At the MACE-MPA-0 (machine-learned potential) level, Y₃N₂ (R3̄m) shows a formation energy from the elements of -1.38 eV atom⁻¹. According to HSE06, Ba₃ScAlO₆ (Cmcm) has a formation energy from the elements of -3.06 eV atom⁻¹. According to MACE-MPA-0 (machine-learned potential), CdHg3S2Te2 (R3m) has a formation energy from the elements of -0.20 eV atom⁻¹. At the PBEsol level, Be2Mg5ZnS8 (C2) shows a formation energy from the elements of -1.23 eV atom⁻¹. At the WC level, Mg5Cd (Amm2) (remark: doubtful: it includes the strain energy of another functional's geometry) shows a formation energy from the elements of -0.04 eV atom⁻¹. According to rSCAN, Zr₂Sn₃Se₁₀ (C2/m) (remark: doubtful: it includes the strain energy of another functional's geometry) has a formation energy from the elements of -0.86 eV atom⁻¹. According to MACE-MPA-0 (machine-learned potential), MnSiAl₂ (I4/mmm) has a formation energy from the elements of -0.16 eV atom⁻¹. At the PET-MAD-S 1.6+D3(BJ) (machine-learned potential) level, CsInZnF₆ (P312) shows a formation energy from the elements of -2.84 eV atom⁻¹. At the LDA level, TiReCo₄ (F4̄3m) (remark: doubtful: it includes the strain energy of another functional's geometry) shows a formation energy from the elements of -0.10 eV atom⁻¹. At the SCAN level, CsRbAgBi (P2₁/m) shows a formation energy from the elements of -0.40 eV atom⁻¹. According to MS-PBEl, CaEuMg4Cu4 (P-1) (remark: doubtful: it includes the strain energy of another functional's geometry) has a formation energy from the elements of -0.10 eV atom⁻¹. At the r²SCAN level, BiCl₅ (P6₃/mmc) (remark: doubtful: it includes the strain energy of another functional's geometry) shows a formation energy from the elements of -0.62 eV atom⁻¹. According to r2SCAN+rVV10, MoSn₃S₄Se₄ (Pm) has a formation energy from the elements of -0.48 eV atom⁻¹. According to PET-OMat-S (machine-learned potential), ordered Mg₀.₂₅Cd₀.₅Zn₀.₂₅Te (R3m) (R3m order with 10% unlike pairs) has a formation energy from the elements of -0.56 eV atom⁻¹. At the PET-OMat-S (machine-learned potential) level, ordered Mo₀.₅W₀.₅Cr₅ (P1̄) shows a formation energy from the elements of 0.05 eV atom⁻¹. According to TPSS, Ti3S5Se (R3) (remark: doubtful: it includes the strain energy of another functional's geometry) has a formation energy from the elements of -1.30 eV atom⁻¹. At the N12 level, ordered Sc₂S₀.₅Se₂.₅ (C2/m) (remark: doubtful: it includes the strain energy of another functional's geometry) shows a formation energy from the elements of -1.51 eV atom⁻¹. According to r2SCAN+rVV10, C₂₄H₁₅F₆O₈NS₈ (P1̄) has a formation energy from the elements of -0.27 eV atom⁻¹. According to HSE06, MnRh₄Au (P1̄) (remark: doubtful: it includes the strain energy of another functional's geometry) has a formation energy from the elements of -0.09 eV atom⁻¹. According to r²SCAN, HfRuIn₅ (P4/mmm) has a formation energy from the elements of -0.16 eV atom⁻¹. According to r²SCAN, HfCuSiAs (P4/nmm) has a formation energy from the elements of -0.59 eV atom⁻¹. At the TPSS level, Y₂O₃ (yttrium sesquioxide) (Pbcn) (remark: doubtful: it includes the strain energy of another functional's geometry) shows a formation energy from the elements of -3.61 eV atom⁻¹. In the lab, Y2O3 (Ia-3) shows a formation enthalpy of -1907 kJ/mol (298 K). According to optPBE-vdW, Sc₄RuPd₂Zn (R3̄m) has a formation energy from the elements of -0.73 eV atom⁻¹. At the r²SCAN level, Na₄Y₂ScInTe₈ (C2/m) shows a formation energy from the elements of -1.31 eV atom⁻¹. At the rev-vdW-DF2 level, ordered Sb₂S₁.₅Te₁.₅ (Cm) shows a formation energy from the elements of -0.21 eV atom⁻¹. According to LDA, Hf₂MnAu₉ (P4/mmm) (remark: doubtful: it includes the strain energy of another functional's geometry) has a formation energy from the elements of -0.13 eV atom⁻¹. At the LDA level, HfZr₄In (P4/mmm) shows a formation energy from the elements of -0.12 eV atom⁻¹. At the LDA level, KMn₂Br₇ (Cmmm) (remark: not the ground state; doubtful: it includes the strain energy of another functional's geometry) shows a formation energy from the elements of -1.14 eV atom⁻¹. According to r²SCAN, Cu3AsS3Se (Cm) has a formation energy from the elements of -0.27 eV atom⁻¹. At the MS-PBEl level, LaAg3Al2 (P6/mmm) shows a formation energy from the elements of -0.36 eV atom⁻¹. At the r²SCAN level, Y₃Lu₃Al₂N (Fmm2) shows a formation energy from the elements of -0.64 eV atom⁻¹. At the r2SCAN+D3(BJ) level, C₄H₁₀Te (P1) shows a formation energy from the elements of -0.13 eV atom⁻¹.